Crystal  Space group  System  Method  Mean screening shift of the Ir 4f7/2 core level [eV]
NaTiIr2  Fm-3m, no. 225  element: Ir  r2SCAN  0.16